Relaxed structures from a DFT study of Cd on Ga's site in GaP (F-43m)

They can include metastable forms and reference structures, such as a clean host or a free molecule. Learned potentials proposed many of the starting structures, and made any amorphous part.

A periodic cell (CdGa127P128, charge -1), relaxed in HSE06:
256
Lattice="-10.9302 10.9302 10.9302 10.9302 -10.9302 10.9302 10.9302 10.9302 -10.9302" pbc="T T T"
Ga 10.957 8.182 -8.182
Ga 8.182 10.956 -8.182
P 6.835 6.835 -6.835
P 12.3 6.806 -6.806
P 9.565 9.565 -6.84
P 6.806 12.3 -6.806
Ga 5.47 5.47 -5.47
Ga 10.934 5.451 -5.452
Ga 8.204 8.204 -5.473
Ga 5.451 10.934 -5.451
P 6.837 4.103 -4.103
P 12.298 4.088 -4.088
P 4.102 6.837 -4.103
P 9.565 6.832 -4.1
P 6.832 9.565 -4.1
P 4.088 12.298 -4.088
Ga 5.467 2.738 -2.738
Ga 10.93 2.726 -2.726
Ga 16.403 2.725 -2.725
Ga 2.738 5.467 -2.738
Ga 8.201 5.469 -2.735
Ga 13.664 5.462 -2.729
Ga 5.468 8.201 -2.735
Ga 10.932 8.198 -2.736
Ga 2.726 10.93 -2.726
Ga 8.198 10.932 -2.736
Ga 5.461 13.665 -2.729
Ga 2.725 16.403 -2.726
P 1.443 1.443 -1.443
P 6.828 1.367 -1.367
P 12.299 1.363 -1.363
P 17.77 1.365 -1.365
P 4.124 4.124 -1.37
P 9.563 4.098 -1.366
P 15.03 4.098 -1.365
P 1.367 6.828 -1.367
P 6.842 6.842 -1.368
P 12.296 6.832 -1.367
P 4.098 9.563 -1.366
P 9.567 9.567 -1.369
P 1.363 12.299 -1.363
P 6.832 12.296 -1.367
P 4.098 15.031 -1.365
P 1.365 17.77 -1.365
Cd -0.001 0 0
Ga 5.454 0 0
Ga 10.93 0 0
Ga 16.405 0 0
Ga 2.747 2.748 -0.026
Ga 8.194 2.732 -0.002
Ga 13.666 2.732 0.002
Ga 0 5.455 0
Ga 5.478 5.479 -0.004
Ga 10.93 5.465 0
Ga 2.732 8.194 -0.002
Ga 8.204 8.204 0
Ga 0 10.93 0
Ga 5.465 10.93 0
Ga 2.732 13.667 0.002
Ga 0 16.405 0
P 1.443 -1.443 1.443
P 6.828 -1.367 1.367
P 12.299 -1.363 1.363
P 17.77 -1.365 1.365
P -1.444 1.444 1.444
P 4.09 1.365 1.365
P 9.561 1.363 1.363
P 15.032 1.367 1.367
P 1.365 4.091 1.365
P 6.83 4.098 1.365
P 12.297 4.098 1.366
P -1.367 6.828 1.367
P 4.098 6.83 1.365
P 9.564 6.832 1.367
P 1.363 9.562 1.363
P 6.832 9.565 1.367
P -1.363 12.299 1.363
P 4.098 12.297 1.366
P 1.367 15.032 1.367
P -1.365 17.77 1.365
Ga 5.467 -2.738 2.738
Ga 10.93 -2.726 2.726
Ga 16.403 -2.726 2.725
Ga 2.748 -0.026 2.748
Ga 8.194 -0.002 2.732
Ga 13.666 0.002 2.732
Ga -0.026 2.748 2.748
Ga 5.457 2.726 2.726
Ga 10.93 2.726 2.726
Ga 16.393 2.738 2.738
Ga -2.738 5.467 2.738
Ga 2.725 5.458 2.726
Ga 8.195 5.462 2.729
Ga 13.659 5.469 2.735
Ga -0.002 8.194 2.732
Ga 5.462 8.196 2.729
Ga 10.928 8.198 2.736
Ga -2.727 10.93 2.726
Ga 2.726 10.93 2.726
Ga 8.198 10.928 2.737
Ga 0.002 13.666 2.732
Ga 5.468 13.66 2.735
Ga -2.726 16.403 2.725
Ga 2.738 16.393 2.738
P 6.837 -4.103 4.103
P 12.298 -4.088 4.088
P 4.124 -1.37 4.124
P 9.563 -1.366 4.098
P 15.03 -1.365 4.098
P 1.365 1.365 4.091
P 6.83 1.365 4.098
P 12.297 1.366 4.098
P -1.37 4.124 4.124
P 4.095 4.096 4.095
P 9.562 4.088 4.088
P 15.023 4.103 4.103
P -4.103 6.837 4.103
P 1.365 6.83 4.098
P 6.827 6.828 4.093
P 12.295 6.832 4.1
P -1.366 9.563 4.098
P 4.088 9.563 4.088
P 9.563 9.563 4.102
P -4.088 12.298 4.088
P 1.365 12.297 4.098
P 6.832 12.295 4.1
P -1.365 15.03 4.098
P 4.102 15.024 4.103
Ga 5.469 -5.47 5.47
Ga 10.934 -5.452 5.451
Ga 2.738 -2.738 5.467
Ga 8.201 -2.735 5.469
Ga 13.665 -2.729 5.462
Ga 0 0 5.455
Ga 5.479 -0.004 5.479
Ga 10.93 0 5.465
Ga -2.738 2.738 5.467
Ga 2.726 2.726 5.458
Ga 8.196 2.729 5.462
Ga 13.659 2.734 5.469
Ga -5.47 5.47 5.47
Ga -0.004 5.479 5.479
Ga 5.46 5.461 5.461
Ga 10.926 5.451 5.452
Ga -2.735 8.201 5.469
Ga 2.729 8.196 5.462
Ga 8.192 8.193 5.463
Ga -5.452 10.934 5.452
Ga 0 10.93 5.465
Ga 5.451 10.926 5.451
Ga -2.73 13.665 5.462
Ga 2.734 13.659 5.469
P 6.835 -6.835 6.835
P 12.299 -6.806 6.806
P 4.102 -4.103 6.837
P 9.565 -4.101 6.832
P 1.367 -1.367 6.828
P 6.842 -1.368 6.842
P 12.296 -1.367 6.832
P -1.367 1.367 6.828
P 4.098 1.365 6.83
P 9.564 1.367 6.832
P -4.103 4.103 6.837
P 1.365 4.098 6.83
P 6.827 4.093 6.828
P 12.295 4.1 6.832
P -6.835 6.835 6.835
P -1.368 6.842 6.842
P 4.093 6.828 6.828
P 9.56 6.806 6.806
P -4.101 9.565 6.832
P 1.366 9.564 6.832
P 6.806 9.561 6.806
P -6.807 12.3 6.806
P -1.367 12.296 6.832
P 4.1 12.295 6.832
Ga 10.956 -8.182 8.183
Ga 8.204 -5.473 8.205
Ga 5.468 -2.735 8.201
Ga 10.932 -2.736 8.198
Ga 2.732 -0.002 8.194
Ga 8.204 0 8.204
Ga -0.002 2.732 8.194
Ga 5.461 2.729 8.196
Ga 10.928 2.736 8.198
Ga -2.735 5.468 8.201
Ga 2.729 5.462 8.196
Ga 8.192 5.463 8.192
Ga -5.473 8.204 8.205
Ga 0 8.204 8.204
Ga 5.463 8.192 8.193
Ga 10.904 8.182 8.183
Ga -2.737 10.932 8.198
Ga 2.736 10.928 8.198
Ga 8.182 10.904 8.183
Ga -8.183 10.956 8.183
P 9.487 9.487 9.487
P 9.565 -6.84 9.566
P 6.832 -4.1 9.565
P 4.098 -1.366 9.564
P 9.567 -1.369 9.567
P 1.363 1.363 9.562
P 6.832 1.367 9.565
P -1.366 4.098 9.564
P 4.088 4.088 9.563
P 9.563 4.102 9.563
P -4.101 6.832 9.565
P 1.366 6.832 9.565
P 6.806 6.806 9.561
P -6.84 9.565 9.565
P -1.369 9.567 9.567
P 4.102 9.563 9.563
Ga 5.451 -5.451 10.934
Ga 2.726 -2.726 10.93
Ga 8.198 -2.736 10.932
Ga 0 0 10.93
Ga 5.465 0 10.93
Ga -2.727 2.726 10.93
Ga 2.726 2.726 10.93
Ga 8.198 2.736 10.928
Ga -5.452 5.451 10.934
Ga 0 5.465 10.93
Ga 5.451 5.451 10.926
Ga -2.737 8.198 10.932
Ga 2.736 8.198 10.928
Ga 8.182 8.182 10.904
Ga 8.182 -8.182 10.957
Ga -8.183 8.182 10.956
P 6.806 -6.806 12.3
P 4.088 -4.088 12.298
P 1.363 -1.363 12.299
P 6.832 -1.367 12.296
P -1.363 1.363 12.299
P 4.098 1.366 12.297
P -4.088 4.088 12.298
P 1.365 4.098 12.297
P 6.832 4.1 12.295
P -6.806 6.806 12.3
P -1.367 6.832 12.296
P 4.1 6.832 12.295
Ga 5.461 -2.729 13.665
Ga 2.732 0.002 13.667
Ga 0.002 2.732 13.667
Ga 5.468 2.735 13.66
Ga -2.73 5.462 13.665
Ga 2.734 5.468 13.66
P 4.098 -1.365 15.031
P 1.366 1.367 15.033
P -1.365 4.098 15.031
P 4.102 4.103 15.024
Ga 2.725 -2.726 16.403
Ga 0 0 16.406
Ga -2.726 2.726 16.403
Ga 2.737 2.738 16.394
P 1.365 -1.365 17.77
P -1.365 1.365 17.77

A periodic cell (CdGa127P128, charge -1), relaxed in DD-r2SCAN (10.7% exact exchange):
256
Lattice="-10.8878 10.8878 10.8878 10.8878 -10.8878 10.8878 10.8878 10.8878 -10.8878" pbc="T T T"
Ga 10.913 8.15 -8.15
Ga 8.15 10.914 -8.15
P 6.808 6.808 -6.808
P 12.251 6.779 -6.779
P 9.528 9.528 -6.813
P 6.779 12.252 -6.779
Ga 8.172 8.173 -5.451
Ga 5.448 5.448 -5.448
Ga 10.891 5.43 -5.43
Ga 5.43 10.892 -5.43
P 6.81 4.087 -4.086
P 12.249 4.072 -4.072
P 4.086 6.81 -4.086
P 9.527 6.806 -4.084
P 6.805 9.528 -4.084
P 4.071 12.25 -4.072
Ga 5.445 2.727 -2.727
Ga 10.887 2.716 -2.715
Ga 16.339 2.715 -2.715
Ga 2.726 5.446 -2.727
Ga 8.168 5.447 -2.724
Ga 13.611 5.441 -2.718
Ga 5.447 8.169 -2.724
Ga 10.889 8.167 -2.725
Ga 2.715 10.888 -2.715
Ga 8.166 10.89 -2.725
Ga 5.44 13.612 -2.718
Ga 2.714 16.339 -2.715
P 1.439 1.439 -1.439
P 6.801 1.361 -1.361
P 12.251 1.358 -1.357
P 17.701 1.36 -1.359
P 4.108 4.108 -1.364
P 9.526 4.082 -1.36
P 14.972 4.082 -1.359
P 1.361 6.802 -1.361
P 6.815 6.816 -1.362
P 12.248 6.805 -1.361
P 4.082 9.526 -1.36
P 9.529 9.53 -1.363
P 6.805 12.248 -1.361
P 1.357 12.251 -1.357
P 4.082 14.972 -1.359
P 1.359 17.701 -1.359
Cd -0.001 0 0
Ga 5.433 0 0
Ga 10.887 0 0
Ga 16.341 0 0
Ga 2.737 2.737 -0.025
Ga 8.162 2.721 -0.001
Ga 13.613 2.721 0.002
Ga -0.001 5.434 0
Ga 10.887 5.444 0
Ga 5.457 5.458 -0.004
Ga 2.721 8.162 -0.001
Ga 8.172 8.172 0
Ga -0.001 10.888 0
Ga 5.443 10.888 0
Ga 2.721 13.614 0.002
Ga -0.001 16.342 0
P 1.439 -1.439 1.44
P 6.801 -1.361 1.362
P 12.251 -1.358 1.358
P 17.701 -1.36 1.36
P -1.44 1.439 1.44
P 4.074 1.36 1.36
P 9.524 1.358 1.358
P 14.974 1.361 1.362
P 1.359 4.074 1.36
P 6.803 4.082 1.36
P 12.249 4.082 1.361
P -1.362 6.801 1.362
P 4.082 6.803 1.36
P 9.527 6.805 1.362
P 1.357 9.525 1.358
P 6.805 9.527 1.362
P 4.082 12.249 1.361
P -1.358 12.251 1.358
P 1.361 14.974 1.362
P -1.36 17.701 1.36
Ga 5.445 -2.727 2.728
Ga 10.887 -2.716 2.716
Ga 16.339 -2.715 2.715
Ga 2.737 -0.026 2.738
Ga 8.162 -0.002 2.722
Ga 13.613 0.002 2.722
Ga -0.026 2.737 2.738
Ga 5.436 2.715 2.715
Ga 10.887 2.716 2.716
Ga 16.329 2.727 2.728
Ga -2.728 5.446 2.728
Ga 2.714 5.436 2.715
Ga 8.163 5.44 2.719
Ga 13.606 5.447 2.724
Ga -0.002 8.162 2.722
Ga 5.44 8.164 2.719
Ga 10.885 8.167 2.726
Ga -2.716 10.888 2.716
Ga 2.715 10.888 2.716
Ga 8.166 10.886 2.726
Ga 0.001 13.614 2.722
Ga 5.447 13.607 2.724
Ga -2.716 16.339 2.715
Ga 2.726 16.33 2.727
P 6.81 -4.087 4.087
P 12.249 -4.072 4.072
P 4.108 -1.364 4.109
P 9.526 -1.36 4.083
P 14.972 -1.36 4.083
P 1.359 1.36 4.075
P 6.803 1.36 4.083
P 12.249 1.36 4.083
P -1.365 4.108 4.109
P 4.079 4.08 4.08
P 9.525 4.072 4.072
P 14.965 4.087 4.087
P -4.087 6.81 4.087
P 1.359 6.803 4.083
P 6.8 6.801 4.078
P 12.247 6.806 4.085
P -1.361 9.526 4.083
P 4.071 9.526 4.072
P 9.526 9.526 4.087
P 1.36 12.249 4.083
P 6.805 12.248 4.085
P -4.073 12.25 4.072
P -1.36 14.972 4.083
P 4.086 14.965 4.087
Ga 5.448 -5.448 5.449
Ga 10.891 -5.43 5.431
Ga 2.726 -2.727 5.446
Ga 8.168 -2.724 5.448
Ga 13.611 -2.719 5.441
Ga -0.001 0 5.434
Ga 10.887 0 5.444
Ga -2.728 2.727 5.446
Ga 2.714 2.715 5.437
Ga 8.163 2.719 5.441
Ga 13.606 2.724 5.448
Ga -5.449 5.448 5.449
Ga 5.439 5.439 5.44
Ga 10.883 5.43 5.431
Ga -2.725 8.169 5.448
Ga 2.718 8.164 5.441
Ga 8.16 8.161 5.442
Ga -5.431 10.892 5.431
Ga -0.001 10.888 5.444
Ga 5.43 10.884 5.431
Ga -2.719 13.612 5.441
Ga 2.723 13.607 5.448
Ga 5.457 -0.004 5.458
Ga -0.005 5.458 5.458
P 6.808 -6.808 6.809
P 12.251 -6.779 6.78
P 4.086 -4.087 6.811
P 9.527 -4.084 6.806
P 1.361 -1.361 6.802
P 6.815 -1.362 6.816
P 12.248 -1.361 6.806
P -1.362 1.361 6.802
P 4.082 1.36 6.804
P 9.527 1.362 6.806
P -4.087 4.087 6.811
P 1.359 4.082 6.804
P 6.8 4.078 6.801
P 12.247 4.084 6.806
P -6.809 6.808 6.809
P -1.363 6.816 6.816
P 4.077 6.801 6.801
P 9.523 6.779 6.78
P -4.085 9.528 6.806
P 1.361 9.527 6.806
P 6.779 9.524 6.78
P -1.362 12.248 6.806
P 4.084 12.248 6.806
P -6.78 12.252 6.78
Ga 10.913 -8.15 8.151
Ga 8.172 -5.452 8.173
Ga 5.447 -2.724 8.169
Ga 10.889 -2.726 8.167
Ga 2.721 -0.002 8.163
Ga 8.172 0 8.173
Ga -0.002 2.721 8.163
Ga 5.44 2.719 8.164
Ga 10.885 2.726 8.167
Ga -2.725 5.447 8.169
Ga 2.718 5.44 8.164
Ga 8.16 5.442 8.161
Ga -5.452 8.173 8.173
Ga -0.001 8.172 8.173
Ga 5.441 8.161 8.161
Ga 10.861 8.15 8.151
Ga -8.151 10.914 8.151
Ga -2.726 10.89 8.167
Ga 2.725 10.886 8.167
Ga 8.15 10.862 8.151
P 9.448 9.449 9.449
P 9.528 -6.813 9.529
P 6.805 -4.084 9.529
P 4.082 -1.36 9.527
P 9.529 -1.363 9.53
P 1.357 1.358 9.525
P 6.805 1.362 9.528
P -1.361 4.082 9.527
P 4.071 4.072 9.526
P 9.526 4.086 9.527
P -4.085 6.806 9.529
P 1.361 6.805 9.528
P 6.779 6.779 9.524
P -6.814 9.528 9.529
P -1.364 9.53 9.53
P 4.086 9.526 9.527
Ga 8.15 -8.15 10.914
Ga 5.43 -5.43 10.892
Ga 2.715 -2.716 10.888
Ga 8.166 -2.726 10.89
Ga -0.001 0 10.888
Ga 5.443 0 10.888
Ga -2.716 2.716 10.888
Ga 2.715 2.716 10.888
Ga 8.166 2.726 10.886
Ga -5.431 5.43 10.892
Ga -0.001 5.444 10.888
Ga 5.43 5.43 10.884
Ga -8.151 8.15 10.914
Ga -2.726 8.167 10.89
Ga 2.725 8.167 10.886
Ga 8.15 8.15 10.862
P 6.805 -1.361 12.249
P 4.082 1.36 12.25
P 1.36 4.082 12.25
P 6.805 4.084 12.248
P -1.362 6.805 12.249
P 4.084 6.806 12.248
P 6.779 -6.779 12.252
P 4.071 -4.072 12.25
P 1.357 -1.358 12.252
P -1.358 1.358 12.252
P -4.073 4.072 12.25
P -6.78 6.779 12.252
Ga 5.44 -2.719 13.612
Ga 2.721 0.002 13.614
Ga 0.001 2.721 13.614
Ga 5.447 2.724 13.607
Ga -2.719 5.441 13.612
Ga 2.723 5.447 13.607
P 4.082 -1.36 14.973
P 1.361 1.361 14.975
P -1.36 4.082 14.973
P 4.086 4.087 14.966
Ga 2.714 -2.715 16.34
Ga -0.001 0 16.342
Ga -2.716 2.715 16.34
Ga 2.726 2.727 16.33
P 1.359 -1.36 17.702
P -1.36 1.36 17.702

A periodic cell (CdGa127P128, charge -1), relaxed in r2SCAN:
256
Lattice="-10.9039 10.9039 10.9039 10.9039 -10.9039 10.9039 10.9039 10.9039 -10.9039" pbc="T T T"
Ga 10.929 8.162 -8.162
Ga 8.162 10.93 -8.162
P 6.818 6.818 -6.818
P 12.269 6.789 -6.789
P 9.542 9.542 -6.823
P 6.789 12.27 -6.789
Ga 5.456 5.456 -5.456
Ga 8.184 8.185 -5.459
Ga 10.907 5.438 -5.438
Ga 5.437 10.908 -5.438
P 6.82 4.093 -4.092
P 12.268 4.078 -4.077
P 4.092 6.82 -4.092
P 9.542 6.816 -4.09
P 6.815 9.542 -4.09
P 4.077 12.268 -4.077
Ga 5.453 2.731 -2.731
Ga 10.903 2.72 -2.719
Ga 16.363 2.719 -2.719
Ga 13.631 5.448 -2.722
Ga 2.731 5.454 -2.731
Ga 8.181 5.455 -2.728
Ga 5.455 8.181 -2.728
Ga 10.905 8.179 -2.729
Ga 2.719 10.904 -2.719
Ga 8.178 10.906 -2.729
Ga 5.448 13.632 -2.722
Ga 2.718 16.364 -2.719
P 1.44 1.441 -1.44
P 6.811 1.363 -1.363
P 12.269 1.36 -1.359
P 17.727 1.361 -1.361
P 4.114 4.114 -1.366
P 9.54 4.088 -1.362
P 14.994 4.088 -1.361
P 1.363 6.811 -1.363
P 6.825 6.826 -1.364
P 12.266 6.815 -1.363
P 4.088 9.54 -1.362
P 9.543 9.544 -1.365
P 1.359 12.269 -1.359
P 6.815 12.266 -1.363
P 4.088 14.995 -1.361
P 1.361 17.728 -1.361
Cd -0.001 0 0
Ga 5.441 0 0
Ga 10.903 0 0
Ga 16.365 0 0
Ga 2.741 2.742 -0.026
Ga 8.174 2.725 -0.001
Ga 13.633 2.725 0.002
Ga -0.001 5.442 0
Ga 5.465 5.466 -0.004
Ga 10.903 5.452 0
Ga 2.725 8.174 -0.001
Ga 8.184 8.184 0
Ga -0.001 10.904 0
Ga 5.451 10.904 0
Ga 2.725 13.634 0.002
Ga -0.001 16.366 0
P 1.44 -1.441 1.441
P 6.811 -1.363 1.364
P 12.269 -1.36 1.36
P 17.727 -1.361 1.362
P -1.441 1.441 1.441
P 4.079 1.362 1.362
P 9.538 1.36 1.36
P 14.996 1.363 1.364
P 1.361 4.08 1.362
P 6.813 4.088 1.362
P 12.267 4.088 1.363
P -1.364 6.811 1.364
P 4.088 6.813 1.362
P 9.541 6.815 1.364
P 1.359 9.538 1.36
P 6.815 9.541 1.364
P -1.36 12.269 1.36
P 4.088 12.267 1.363
P 1.363 14.996 1.364
P -1.362 17.728 1.362
Ga 5.453 -2.731 2.732
Ga 10.903 -2.719 2.72
Ga 16.363 -2.719 2.719
Ga 2.741 -0.026 2.742
Ga 8.174 -0.002 2.726
Ga 13.633 0.002 2.726
Ga -0.027 2.742 2.742
Ga 5.444 2.719 2.719
Ga 10.903 2.72 2.72
Ga 16.353 2.731 2.732
Ga 2.718 5.444 2.719
Ga 8.175 5.448 2.723
Ga -2.732 5.454 2.732
Ga 13.626 5.455 2.728
Ga -0.002 8.174 2.726
Ga 5.448 8.176 2.723
Ga 10.901 8.179 2.73
Ga -2.72 10.904 2.72
Ga 2.719 10.904 2.72
Ga 8.178 10.902 2.73
Ga 0.001 13.634 2.726
Ga 5.455 13.627 2.728
Ga -2.72 16.364 2.719
Ga 2.731 16.354 2.732
P 6.82 -4.093 4.093
P 12.268 -4.078 4.078
P 4.114 -1.366 4.115
P 9.54 -1.362 4.089
P 14.994 -1.362 4.089
P 1.361 1.361 4.08
P 6.813 1.362 4.089
P 12.267 1.363 4.089
P -1.367 4.114 4.115
P 4.085 4.085 4.086
P 9.539 4.078 4.078
P 14.987 4.093 4.093
P -4.093 6.82 4.093
P 1.361 6.813 4.089
P 6.81 6.811 4.084
P 12.265 6.816 4.091
P -1.363 9.54 4.089
P 4.077 9.54 4.078
P 9.54 9.54 4.093
P -4.078 12.268 4.078
P 1.362 12.267 4.089
P 6.815 12.266 4.091
P -1.362 14.995 4.089
P 4.092 14.987 4.093
Ga 10.907 -5.438 5.438
Ga 13.631 -2.723 5.449
Ga -0.001 0 5.442
Ga 2.718 2.719 5.445
Ga 8.175 2.723 5.449
Ga 5.447 5.447 5.448
Ga 10.899 5.438 5.438
Ga 2.722 8.176 5.449
Ga -5.439 10.908 5.438
Ga 5.437 10.9 5.438
Ga -2.723 13.632 5.449
Ga 5.456 -5.456 5.457
Ga 2.731 -2.731 5.454
Ga 8.181 -2.728 5.456
Ga 5.465 -0.004 5.466
Ga 10.903 0 5.452
Ga -2.732 2.731 5.454
Ga 13.626 2.728 5.456
Ga -5.457 5.457 5.457
Ga -0.005 5.466 5.466
Ga -2.729 8.181 5.456
Ga 8.172 8.173 5.45
Ga -0.001 10.904 5.452
Ga 2.727 13.627 5.456
P 6.818 -6.818 6.819
P 12.269 -6.789 6.79
P 4.092 -4.093 6.821
P 9.542 -4.091 6.816
P 1.363 -1.363 6.812
P 6.825 -1.364 6.826
P 12.266 -1.363 6.816
P -1.364 1.363 6.812
P 4.088 1.362 6.814
P 9.541 1.364 6.816
P -4.093 4.093 6.821
P 1.361 4.088 6.814
P 6.81 4.083 6.811
P 12.265 4.091 6.816
P -6.819 6.818 6.819
P -1.365 6.826 6.826
P 4.083 6.811 6.811
P 9.537 6.789 6.79
P -4.091 9.542 6.816
P 1.363 9.541 6.816
P 6.789 9.538 6.79
P -6.79 12.27 6.79
P -1.364 12.266 6.816
P 4.09 12.266 6.816
Ga 10.929 -8.162 8.163
Ga 8.184 -5.46 8.185
Ga 5.455 -2.728 8.182
Ga 10.905 -2.73 8.179
Ga 2.725 -0.002 8.175
Ga 8.184 0 8.185
Ga -0.002 2.725 8.175
Ga 5.448 2.723 8.176
Ga 10.901 2.73 8.179
Ga 2.722 5.448 8.176
Ga 8.172 5.45 8.173
Ga -2.729 5.455 8.182
Ga -5.46 8.185 8.185
Ga -0.001 8.184 8.185
Ga 5.449 8.173 8.173
Ga 10.877 8.162 8.163
Ga -8.163 10.93 8.163
Ga -2.73 10.906 8.179
Ga 2.729 10.902 8.179
Ga 8.162 10.878 8.163
P 9.542 -6.824 9.543
P 6.815 -4.091 9.543
P 4.088 -1.362 9.541
P 9.543 -1.365 9.544
P 1.359 1.36 9.539
P 6.815 1.364 9.542
P -1.363 4.088 9.541
P 4.077 4.078 9.54
P 9.54 4.093 9.541
P -4.091 6.816 9.543
P 1.363 6.815 9.542
P 6.789 6.789 9.538
P -6.824 9.542 9.543
P -1.366 9.544 9.544
P 4.092 9.54 9.541
P 9.463 9.463 9.464
Ga 8.162 -8.162 10.93
Ga 5.437 -5.438 10.908
Ga 2.719 -2.719 10.904
Ga 8.178 -2.73 10.906
Ga -0.001 0 10.904
Ga 5.451 0 10.904
Ga -2.72 2.72 10.904
Ga 2.719 2.719 10.904
Ga 8.178 2.73 10.902
Ga -5.439 5.438 10.908
Ga 5.437 5.438 10.9
Ga -0.001 5.452 10.904
Ga -8.163 8.162 10.93
Ga -2.73 8.179 10.906
Ga 2.729 8.179 10.902
Ga 8.162 8.162 10.878
P 6.789 -6.789 12.27
P 4.077 -4.078 12.269
P 1.359 -1.36 12.27
P 6.815 -1.363 12.267
P -1.36 1.36 12.27
P 4.088 1.363 12.268
P -4.078 4.078 12.269
P 1.362 4.088 12.268
P 6.815 4.091 12.266
P -6.79 6.789 12.27
P -1.364 6.815 12.267
P 4.09 6.816 12.266
Ga 5.448 -2.723 13.632
Ga 2.725 0.002 13.634
Ga 0.001 2.725 13.634
Ga 5.455 2.728 13.627
Ga -2.723 5.448 13.632
Ga 2.727 5.455 13.627
P 4.088 -1.362 14.995
P 1.363 1.363 14.997
P -1.362 4.088 14.995
P 4.092 4.093 14.988
Ga 2.718 -2.719 16.364
Ga -0.001 0 16.366
Ga -2.72 2.719 16.364
Ga 2.731 2.731 16.354
P 1.361 -1.361 17.728
P -1.362 1.361 17.728
